Calculated properties

* ruthenium thermal ALD on Ru(10-15), metal precursor Ru(C5H4C2H5)2, co-reactant H2, doses: 10 Pa for 2 s then 100 Pa for 10 s, with 5 s purges: a mean-field microkinetic model on r2SCAN+rVV10//rev-vdW-DF2 (worse than guessing on published processes) (remark: this model missed its lab check; every site acts as a step edge in the model; the precursor already loosens a ligand as it lands; the model has no sink for the precursor's carbon, so any that stays limits growth; no growth of Ru, with solid C favoured; that may be false, as this functional puts deposition too far uphill) net Ru deposition per ALD cycle at 300 °C 0.012 atoms/nm², net Ru deposition per ALD cycle at 400 °C 0.14 atoms/nm²